DFT results

rev-vdW-DF2 gives C32H30O8S2 (space group P-1) (remark: doubtful: the k-points may have missed a band edge, or a crossing of bands) a CBM effective mass of 4.18 mₑ.

PET-OMat-S (machine-learned potential) predicts that Zr3Sb (space group I-4) has a cell volume per atom of 23.2 Å³/atom.

rev-vdW-DF2 gives CTe2 (space group Pa-3) a bulk modulus B of 8 GPa.

r²SCAN predicts that HfTiIr4Zn2 (space group I-4m2) has a formation energy of -0.73 eV/atom.

LDA predicts that C24H15F6O8AsS8 (space group P-1) has a theoretical electronic band gap of 0.17 eV.

GGA-PBEsol gives Au3BiSe4 (space group C2/m) a cell volume per atom of 22.5 Å³/atom.

vdW-DF-C09 predicts that Ti10B5CSi4 (space group Pm) (+1% uniaxial strain along [100]) has an electronic density of states near the Fermi level (within about 0.4 eV) of 0.490 states/eV per atom.

r²SCAN gives Pd6Si (space group P4/mmm) (on the lattice of Au6Si) an elastic modulus C33 of 105.3 GPa, an elastic modulus C44 of 18.41 GPa, a ν_VRH of 0.335, a longitudinal sound speed in the polycrystalline material of 3.307 km/s, a transverse wave speed c_T in a polycrystalline solid of 1.646 km/s and an elastic-constant Debye temperature T_D of 211.2 K.

MVS gives Rb2Cd2AsBi (space group P4mm) (remark: doubtful) a hole effective mass (harmonic mean over directions) of 0.424 mₑ.

GGA-PBEsol gives Ta3Ru (space group Pm-3n) an electronic density of states near the Fermi level (within about 0.2 eV) of 0.632 states/eV per atom, an arithmetic mean of the Voigt and Reuss shear moduli of 101.2 GPa, a Young's modulus (Voigt–Reuss–Hill average) of 267.4 GPa, an elastic modulus C11 of 473.8 GPa, an elastic modulus C12 of 135.9 GPa and an elastic modulus C44 of 70.92 GPa.

optB88-vdW predicts that Rb2CaMgBi2 (space group P-4m2) has a cell volume per atom of 38.8 Å³/atom.

mBEEF predicts that La3PbN2 (space group I4/mmm) has an electronic density of states near the Fermi level (within about 0.2 eV) of 0.538 states/eV per atom.

HSE gives PbZn3SSe3 (space group P3m1) (using the PbCd3SSe3 cell parameters) a mean nearest-neighbor separation of 2.636 Å and an average distance from the Zn site to its 4 nearest neighbors of 2.603 Å.

WC predicts that Ga4P3F3 (space group Cm) has a CBM effective mass of 0.16 mₑ.

r²SCAN gives Ti8Fe3Ag (space group P4/mmm) a cell volume per atom of 14.8 Å³/atom.

r²SCAN predicts that Ca2PdRh3Ge2P2 (space group C2) has a cell volume per atom of 17.0 Å³/atom.